Cu7Pd2 (space group P-31m); EAM (force field); elastic constant C44: 26.84 GPa; Poisson's ratio (Hill average): 0.392; longitudinal speed of sound in a polycrystal: 4.184 km/s; transverse speed of sound in a polycrystal: 1.764 km/s; elastic Debye temperature: 254.9 K